With PBEsol at r2SCAN's lattice, we obtain for interstitial F next to interstitial O in diamond cubic Si (Fd-3m) (charge +1, C1 but nearly Cs symmetry, local vibrational mode: the 2nd highest of 3) an ω_harm (64-site cell, 1 k-point) of 701 cm-1.
Calculations on a gain peak (mostly the O-H stretch of hydrogen-bonded OH bonded to Mo and Si) in the infrared difference spectrum (after less before, reacting groups only, field normal to the surface, 20 cm-1 line width) of the step Mo(CO)6 → Mo(CO)5* + CO on α-cristobalite SiO2(101) with 4.9 single silanols per nm² (1.6 nm² cell) with r2SCAN+rVV10 (remark: such values missed their lab check in r2SCAN+rVV10; the product may have lower forms) yield a harmonic normal-mode frequency of 3531 cm-1.